Computed values

Sc3Zr3TaN8 (C2/m) was studied in DFT (r2SCAN), where its density equals 6.36 g/cm³, its energy above competing phases equals 32 meV/atom, its cohesive energy equals 6.93 eV/atom and its states at Fermi level equals 0.15 per eV per atom.

Within r2SCAN+rVV10, BaZrTe3 (Pnma) is found to have a density of 5.89 g/cm³, an energy above competing phases of 41 meV/atom and a cohesive energy of 4.58 eV/atom.